Calculated properties

According to r²SCAN+rVV10, the band of the Si-O stretch of OH bonded to Si (one mode per cell) at the reacting site after the step O-H* + SiPh(OMe)3 → O-SiPh(OMe)2* + MeOH on a-SiO2 surface at a coverage of 4.1 OH/nm² (slab model with a cell area of 1.5 nm²) (remark: one small patch, and a learned potential made the glass; the product may have lower forms) has a ⟨d⟩ of the stretching bonds of 1.607 Å, a bond-parallel Cartesian force constant k_∥ between the two bonded atoms of 29.8 eV/Å² and a share of the assigned vibration in the band of 72 %.